compound  space group  case  method  remark  result
orthorhombic barium strontium magnesium phosphide BaSrMgP₂  Cmc2₁, No. 36  electrons  r2SCAN + spin-orbit coupling  -  maximum S²σ/τ at 300 K for abs(S) ≥ 100 μV/K 3.6 ×10¹⁰ W/(m K² s); maximum S²σ/τ at 600 K for abs(S) ≥ 100 μV/K 10 ×10¹⁰ W/(m K² s); maximum S²σ/τ at 900 K for abs(S) ≥ 100 μV/K 25 ×10¹⁰ W/(m K² s)
willemite-type Zn₂GeO₄  -  holes  r2SCAN + spin-orbit coupling  The holes are so heavy that they may hop rather than move in bands, which the calculation assumes  Seebeck coefficient α for a doping density of 1e+18/cm³ at 300 K 765 uV/K; Seebeck coefficient α for a doping density of 1e+19/cm³ at 300 K 567 uV/K; Seebeck coefficient α for a doping density of 1e+20/cm³ at 300 K 369 uV/K; Seebeck coefficient α for a doping density of 1e+21/cm³ at 300 K 176 uV/K
monoclinic indium aluminum arsenide InAl₂As₃  Cc, No. 9  -  r2SCAN + spin-orbit coupling  -  intrinsic charge-carrier density (ni, 900 K) 1.9e+15 cm⁻³
NiCr2TiO6  R3  at 300 K  r2SCAN+U  -  lattice thermal conductivity (κl) along [100] 20 W/(m·K); b-axis lattice thermal conductivity 20 W/(m·K); lattice part of the thermal conductivity along c 20 W/(m·K)
tetragonal strontium gallium oxide Sr₃Ga₂O₆  I4/mmm, No. 139  holes  r2SCAN + spin-orbit coupling  -  Seebeck coefficient α for a doping density of 1e+18/cm³ at 600 K 650 uV/K; Seebeck coefficient α for a doping density of 1e+19/cm³ at 600 K 452 uV/K; Seebeck coefficient α for a doping density of 1e+20/cm³ at 600 K 259 uV/K; Seebeck coefficient α for a doping density of 1e+21/cm³ at 600 K 110 uV/K
tetragonal zinc hafnium nitride ZnHfN₂  I4₁/amd, No. 141  -  r2SCAN + spin-orbit coupling  -  intrinsic σ/τ along the a axis at 900 K 0.0015 ×10¹⁸ per Ω m s; undoped conductivity σ along lattice vector c divided by scattering time τ at 900 K 0.00058 ×10¹⁸ per Ω m s
m-NbLaO₄  -  -  r²SCAN  -  mean energy of the longitudinal polar phonons 58 meV
monoclinic ZnCu₂SiTeS₃  Cm, No. 8  -  r²SCAN  signs depend on the cell's orientation  d11 0.2 pC/N; d12 0.3 pC/N; d13 -1.0 pC/N; d15 1.6 pC/N; d24 -0.9 pC/N; d26 -0.8 pC/N
GdNiBi  F-43m  -  r²SCAN  may be too low, without LO-TO splitting  largest phonon frequency in the Brillouin zone 160 1/cm
rhombohedral ZrSbP₃O₁₂  R3c, No. 161  -  r²SCAN  has imaginary modes  ε∞ 2.77; refraction index 1.67; birefringence 0.026; reflectivity below the band gap 0.062; electronic polarizability αe 21.7 Å³ per formula unit; ωLO,max 1277 1/cm
HfAuIn  F-43m  -  r²SCAN  -  valence band edge slope dE_v/dT at 300 K with fixed lattice parameters 0.09 meV/K; zero-point shift ΔE_VBM without lattice expansion 9 meV; valence band edge shift at 300 K (fixed lattice) 29 meV
orthorhombic Al₂Rb₂Si₃O₁₀  Fdd2, No. 43  -  r²SCAN  signs depend on the cell's orientation  second-order nonlinear coefficient d33 -0.12 pm/V; second-order nonlinear coefficient d31 0.08 pm/V; second-order nonlinear coefficient d32 -0.02 pm/V
tetragonal lithium rhodium hydride Li₄RhH₅  I4/mmm, No. 139  electrons  r2SCAN + spin-orbit coupling  The undoped crystal's own electrons and holes change the coefficient by 10 μV/K or more up to 10²¹ per cm³ at 300 K, up to 10²¹ at 600 K and up to 10²¹ at 900 K, and the second set's often at heavier doping and lower temperature too. Those values hang on the overlap, and on giving electrons and holes the same relaxation time. r2SCAN can close a real gap  Seebeck coefficient α for a doping density of 1e+18/cm³ at 600 K -1 uV/K; Seebeck coefficient α for a doping density of 1e+19/cm³ at 600 K -1 uV/K; Seebeck coefficient α for a doping density of 1e+20/cm³ at 600 K -1 uV/K; Seebeck coefficient α for a doping density of 1e+21/cm³ at 600 K -1 uV/K
Sr4P2Te  Fd-3m  -  r2SCAN and r2SCAN+rVV10  -  static dielectric constant ε0 8.5
cubic gold gallium chromium sulfide AuGaCr₄S₈  F-43m, No. 216  -  r2SCAN and PBEsol+U  signs depend on the cell's orientation  d14 -2.7 pC/N
rhombohedral Sc-Pd-Pt-Zn compound Sc₄PdPt₂Zn  R-3m, No. 166  -  r²SCAN  -  SC gap 0.14 meV; superconducting gap spread 77 %; λL 51 nm; superconducting coherence length 500 nm; γ (with electron-phonon mass enhancement) 17 mJ/(K² mol of formula units); density of states at the Fermi level for both spins 0.59 per eV per atom